Computed values

| Crystal | Symmetry | Theory | Bulk elastic modulus [GPa] |
|---|---|---|---|
| ScZr2Ru2 | Cmcm | r2SCAN meta-GGA | 142 |